First-principles data

Task: estimate the HSE06 hybrid DFT result for Na2LiSbSe4 (I-4) (remark: doubtful: it includes the strain energy of another functional's geometry).
Answer: E_form -0.83 eV atom⁻¹

Q: What does DFT (PBEsol) give for Rh8Cu (I4/mmm)?
A: The C33 is 415.5 GPa, the C44 is 167.2 GPa, the polycrystalline Poisson's ratio ν (Hill average) is 0.288, the isotropic aggregate V_P is 6.109 km s⁻¹, the isotropic aggregate V_S is 3.334 km s⁻¹ and the Debye temperature from elastic constants is 466.7 K.